Calculations on ordered CdSe0.5Te0.5 [R3m, #160] with Stillinger-Weber (force field) yield an isotropic shear modulus μ (Hill approximation) of 24.30 GPa, an isotropic Young's modulus in the Voigt–Reuss–Hill (VRH) scheme of 62.26 GPa and an energy relative to the P-4m2 phase of 6.38 meV atom⁻¹.

With MS2, we obtain for ZrGeO4 [Pmn21, #31] a hole effective mass (harmonic mean over directions) of 1.826 m_e.

Calculations on KNa2BN2 [I4/mmm, #139] with PET-OMat-S (machine-learned potential) yield an isotropic shear modulus μ (Hill approximation) of 10.37 GPa, an isotropic Young's modulus in the Voigt–Reuss–Hill (VRH) scheme of 28.81 GPa, a stiffness matrix element C11 of 80.74 GPa, a stiffness matrix element C12 of 14.71 GPa, a stiffness matrix element C13 of 28.73 GPa and a stiffness matrix element C33 of 88.69 GPa.

Calculations on Ag4CuNiSn2 [Pm, #6] with DFT (r2SCAN) yield a calculated bandgap energy of 0.0 eV.